Calculated properties

Task: estimate the HSE06 result for SrCaAu2Sb2 (Cm) (remark: doubtful: the cell and its end members may not have kept one structure).
Answer: energy of mixing ΔE_mix (reference states: SrAuSb and CaAuSb, both in space group P-6m2) 6.069 meV atom⁻¹